Task: estimate the r2SCAN+U result for CrVO4-type TiPO4 in Cmcm (at 600 K).
Answer: a-axis lattice thermal conductivity of a single 100 nm grain 7.8 W m⁻¹ K⁻¹, lattice contribution to the thermal conductivity along b within one grain of size 100 nm 5.2 W m⁻¹ K⁻¹ and κ$_L$ along c in a single 100 nm grain 6.0 W m⁻¹ K⁻¹

Task: estimate the DFT-r2SCAN result for BiGaCrO6 in P42nm (at 300 K).
Answer: a-axis lattice thermal conductivity of a single 100 nm grain 5.5 W m⁻¹ K⁻¹, lattice contribution to the thermal conductivity along b within one grain of size 100 nm 5.5 W m⁻¹ K⁻¹ and κ$_L$ along c in a single 100 nm grain 4.4 W m⁻¹ K⁻¹

Task: estimate the r2SCAN+U result for Lu2Co(SO4)2(TeO3)2 in P-1 (at 300 K).
Answer: a-axis lattice thermal conductivity of a single 100 nm grain 2.2 W m⁻¹ K⁻¹, lattice contribution to the thermal conductivity along b within one grain of size 100 nm 1.3 W m⁻¹ K⁻¹ and κ$_L$ along c in a single 100 nm grain 1.5 W m⁻¹ K⁻¹

Task: estimate the r2SCAN+U result for CaMg$_6$NiO$_8$ in P4/mmm (at 300 kelvin).
Answer: a-axis lattice thermal conductivity of a single 100 nm grain 9.1 W m⁻¹ K⁻¹, lattice contribution to the thermal conductivity along b within one grain of size 100 nm 9.1 W m⁻¹ K⁻¹ and κ$_L$ along c in a single 100 nm grain 6.8 W m⁻¹ K⁻¹

Q: What does r2SCAN+rVV10 give for Ba$_3$Zn$_2$P$_4$ in C2/m (at 300 kelvin)?
A: The a-axis lattice thermal conductivity of a single 100 nm grain is 1.4 W m⁻¹ K⁻¹, the lattice contribution to the thermal conductivity along b within one grain of size 100 nm is 2.1 W m⁻¹ K⁻¹ and the κ$_L$ along c in a single 100 nm grain is 1.3 W m⁻¹ K⁻¹.

Task: estimate the DFT-r2SCAN result for MgZrN$_2$ in I4$_1$/amd (at 600 kelvin).
Answer: a-axis lattice thermal conductivity of a single 100 nm grain 4.0 W m⁻¹ K⁻¹, lattice contribution to the thermal conductivity along b within one grain of size 100 nm 4.0 W m⁻¹ K⁻¹ and κ$_L$ along c in a single 100 nm grain 3.5 W m⁻¹ K⁻¹

Task: estimate the DFT-r2SCAN result for La$_2$SiO$_4$(CN$_2$) in P2$_1$/c (at 300 kelvin).
Answer: a-axis lattice thermal conductivity of a single 100 nm grain 1.3 W m⁻¹ K⁻¹, lattice contribution to the thermal conductivity along b within one grain of size 100 nm 1.3 W m⁻¹ K⁻¹ and κ$_L$ along c in a single 100 nm grain 1.2 W m⁻¹ K⁻¹

Task: estimate the r2SCAN+rVV10 result for HfSnS$_4$ in P2/m (at 600 kelvin).
Answer: a-axis lattice thermal conductivity of a single 100 nm grain 1.7 W m⁻¹ K⁻¹, lattice contribution to the thermal conductivity along b within one grain of size 100 nm 3.1 W m⁻¹ K⁻¹ and κ$_L$ along c in a single 100 nm grain 0.49 W m⁻¹ K⁻¹

Q: What does DFT-r2SCAN give for Ca$_2$HfO$_4$ in Pbca (at 300 kelvin)?
A: The a-axis lattice thermal conductivity of a single 100 nm grain is 4.0 W m⁻¹ K⁻¹, the lattice contribution to the thermal conductivity along b within one grain of size 100 nm is 3.8 W m⁻¹ K⁻¹ and the κ$_L$ along c in a single 100 nm grain is 3.2 W m⁻¹ K⁻¹.

Q: What does r2SCAN+rVV10 give for Y$_2$SnSe$_4$ in C2/m (at 300 kelvin)?
A: The a-axis lattice thermal conductivity of a single 100 nm grain is 0.73 W m⁻¹ K⁻¹, the lattice contribution to the thermal conductivity along b within one grain of size 100 nm is 1.2 W m⁻¹ K⁻¹ and the κ$_L$ along c in a single 100 nm grain is 0.76 W m⁻¹ K⁻¹.

Task: estimate the DFT-r2SCAN result for SrAlRuO$_6$ in P312 (at 600 kelvin).
Answer: a-axis lattice thermal conductivity of a single 100 nm grain 1.9 W m⁻¹ K⁻¹, lattice contribution to the thermal conductivity along b within one grain of size 100 nm 1.9 W m⁻¹ K⁻¹ and κ$_L$ along c in a single 100 nm grain 1.1 W m⁻¹ K⁻¹

Task: estimate the r2SCAN+U result for MgVO$_3$ in Cmcm (at 300 kelvin).
Answer: a-axis lattice thermal conductivity of a single 100 nm grain 7.6 W m⁻¹ K⁻¹, lattice contribution to the thermal conductivity along b within one grain of size 100 nm 5.9 W m⁻¹ K⁻¹ and κ$_L$ along c in a single 100 nm grain 8.9 W m⁻¹ K⁻¹

Q: What does r2SCAN+U give for Mg$_7$NiO$_8$ in P4/mmm (at 300 kelvin)?
A: The a-axis lattice thermal conductivity of a single 100 nm grain is 16 W m⁻¹ K⁻¹, the lattice contribution to the thermal conductivity along b within one grain of size 100 nm is 16 W m⁻¹ K⁻¹ and the κ$_L$ along c in a single 100 nm grain is 14 W m⁻¹ K⁻¹.

Q: What does DFT-r2SCAN give for Mg$_2$Se$_3$O$_8$ in C2/c (at 300 kelvin)?
A: The a-axis lattice thermal conductivity of a single 100 nm grain is 1.7 W m⁻¹ K⁻¹, the lattice contribution to the thermal conductivity along b within one grain of size 100 nm is 1.1 W m⁻¹ K⁻¹ and the κ$_L$ along c in a single 100 nm grain is 1.7 W m⁻¹ K⁻¹.

Task: estimate the r2SCAN+rVV10 result for AgInSiSe4 in I-4 (at 600 K).
Answer: a-axis lattice thermal conductivity of a single 100 nm grain 0.53 W m⁻¹ K⁻¹, lattice contribution to the thermal conductivity along b within one grain of size 100 nm 0.53 W m⁻¹ K⁻¹ and κ$_L$ along c in a single 100 nm grain 0.60 W m⁻¹ K⁻¹

Q: What does r2SCAN+U give for MnRhTeO$_6$ in P$\bar{3}$1c (at 300 kelvin) (remark: metallic, and in good metals electrons carry most of the heat; the lattice part leaves out scattering by electrons, so may be too high)?
A: The a-axis lattice thermal conductivity of a single 100 nm grain is 8.1 W m⁻¹ K⁻¹, the lattice contribution to the thermal conductivity along b within one grain of size 100 nm is 8.1 W m⁻¹ K⁻¹ and the κ$_L$ along c in a single 100 nm grain is 3.6 W m⁻¹ K⁻¹.

Task: estimate the DFT-r2SCAN result for Ca$_2$InRuO$_6$ in P2$_1$/c (at 600 kelvin).
Answer: a-axis lattice thermal conductivity of a single 100 nm grain 2.3 W m⁻¹ K⁻¹, lattice contribution to the thermal conductivity along b within one grain of size 100 nm 2.3 W m⁻¹ K⁻¹ and κ$_L$ along c in a single 100 nm grain 2.3 W m⁻¹ K⁻¹

Q: What does r2SCAN+rVV10 give for kermesite (antimony oxysulfide) in P$\bar{1}$ (at 300 kelvin)?
A: The a-axis lattice thermal conductivity of a single 100 nm grain is 1.0 W m⁻¹ K⁻¹, the lattice contribution to the thermal conductivity along b within one grain of size 100 nm is 3.6 W m⁻¹ K⁻¹ and the κ$_L$ along c in a single 100 nm grain is 0.86 W m⁻¹ K⁻¹.

Q: What does r2SCAN+U give for Ni3TeO6 in R3 (at 600 K)?
A: The a-axis lattice thermal conductivity of a single 100 nm grain is 4.2 W m⁻¹ K⁻¹, the lattice contribution to the thermal conductivity along b within one grain of size 100 nm is 4.2 W m⁻¹ K⁻¹ and the κ$_L$ along c in a single 100 nm grain is 4.1 W m⁻¹ K⁻¹.

Task: estimate the r2SCAN+U result for CaMo$_2$O$_4$ in Pmmn (at 600 kelvin).
Answer: a-axis lattice thermal conductivity of a single 100 nm grain 3.8 W m⁻¹ K⁻¹, lattice contribution to the thermal conductivity along b within one grain of size 100 nm 2.4 W m⁻¹ K⁻¹ and κ$_L$ along c in a single 100 nm grain 5.6 W m⁻¹ K⁻¹

Q: What does DFT-r2SCAN give for Ag$_2$BeGeSe$_4$ in I$\bar{4}$ (at 300 kelvin)?
A: The a-axis lattice thermal conductivity of a single 100 nm grain is 0.71 W m⁻¹ K⁻¹, the lattice contribution to the thermal conductivity along b within one grain of size 100 nm is 0.71 W m⁻¹ K⁻¹ and the κ$_L$ along c in a single 100 nm grain is 0.52 W m⁻¹ K⁻¹.

Q: What does r2SCAN+rVV10 give for Ba$_2$ZnSbN in P2$_1$/m (at 600 kelvin)?
A: The a-axis lattice thermal conductivity of a single 100 nm grain is 0.81 W m⁻¹ K⁻¹, the lattice contribution to the thermal conductivity along b within one grain of size 100 nm is 1.3 W m⁻¹ K⁻¹ and the κ$_L$ along c in a single 100 nm grain is 0.65 W m⁻¹ K⁻¹.

Q: What does DFT-r2SCAN give for BaCu2V2O8 in I-42d (at 300 K)?
A: The a-axis lattice thermal conductivity of a single 100 nm grain is 1.1 W m⁻¹ K⁻¹, the lattice contribution to the thermal conductivity along b within one grain of size 100 nm is 1.1 W m⁻¹ K⁻¹ and the κ$_L$ along c in a single 100 nm grain is 2.2 W m⁻¹ K⁻¹.

Q: What does DFT-r2SCAN give for calcium zirconium oxide in R$\bar{3}$ (at 600 kelvin)?
A: The a-axis lattice thermal conductivity of a single 100 nm grain is 4.1 W m⁻¹ K⁻¹, the lattice contribution to the thermal conductivity along b within one grain of size 100 nm is 4.1 W m⁻¹ K⁻¹ and the κ$_L$ along c in a single 100 nm grain is 3.0 W m⁻¹ K⁻¹.

Task: estimate the r2SCAN+U result for iron orthoniobate in C2/m (at 300 kelvin).
Answer: a-axis lattice thermal conductivity of a single 100 nm grain 4.5 W m⁻¹ K⁻¹, lattice contribution to the thermal conductivity along b within one grain of size 100 nm 7.7 W m⁻¹ K⁻¹ and κ$_L$ along c in a single 100 nm grain 4.2 W m⁻¹ K⁻¹

Q: What does r2SCAN+U give for CaCrO(PO$_4$) in C2/c (at 600 kelvin)?
A: The a-axis lattice thermal conductivity of a single 100 nm grain is 1.9 W m⁻¹ K⁻¹, the lattice contribution to the thermal conductivity along b within one grain of size 100 nm is 2.2 W m⁻¹ K⁻¹ and the κ$_L$ along c in a single 100 nm grain is 2.1 W m⁻¹ K⁻¹.

Task: estimate the DFT-r2SCAN result for M′-neodymium orthotantalate (at 300 kelvin).
Answer: a-axis lattice thermal conductivity of a single 100 nm grain 4.9 W m⁻¹ K⁻¹, lattice contribution to the thermal conductivity along b within one grain of size 100 nm 3.9 W m⁻¹ K⁻¹ and κ$_L$ along c in a single 100 nm grain 5.3 W m⁻¹ K⁻¹

Q: What does r2SCAN+rVV10 give for RbHoSe$_2$ in R$\bar{3}$m (at 300 kelvin)?
A: The a-axis lattice thermal conductivity of a single 100 nm grain is 3.1 W m⁻¹ K⁻¹, the lattice contribution to the thermal conductivity along b within one grain of size 100 nm is 3.1 W m⁻¹ K⁻¹ and the κ$_L$ along c in a single 100 nm grain is 1.6 W m⁻¹ K⁻¹.

Q: What does r2SCAN+rVV10 give for silicon ditelluride in P2$_1$/c (at 300 kelvin)?
A: The a-axis lattice thermal conductivity of a single 100 nm grain is 0.49 W m⁻¹ K⁻¹, the lattice contribution to the thermal conductivity along b within one grain of size 100 nm is 1.3 W m⁻¹ K⁻¹ and the κ$_L$ along c in a single 100 nm grain is 1.5 W m⁻¹ K⁻¹.

Task: estimate the r2SCAN+U result for AgMnF6 in P-1 (at 300 kelvin).
Answer: a-axis lattice thermal conductivity of a single 100 nm grain 2.8 W m⁻¹ K⁻¹, lattice contribution to the thermal conductivity along b within one grain of size 100 nm 2.2 W m⁻¹ K⁻¹ and κ$_L$ along c in a single 100 nm grain 3.0 W m⁻¹ K⁻¹

Task: estimate the r2SCAN+U result for strontium nickel molybdate in I4/m (at 300 kelvin).
Answer: a-axis lattice thermal conductivity of a single 100 nm grain 2.2 W m⁻¹ K⁻¹, lattice contribution to the thermal conductivity along b within one grain of size 100 nm 2.2 W m⁻¹ K⁻¹ and κ$_L$ along c in a single 100 nm grain 2.7 W m⁻¹ K⁻¹

Q: What does r2SCAN+U give for CaLaFeTaO$_6$ in Pc (at 600 kelvin)?
A: The a-axis lattice thermal conductivity of a single 100 nm grain is 1.7 W m⁻¹ K⁻¹, the lattice contribution to the thermal conductivity along b within one grain of size 100 nm is 1.4 W m⁻¹ K⁻¹ and the κ$_L$ along c in a single 100 nm grain is 1.6 W m⁻¹ K⁻¹.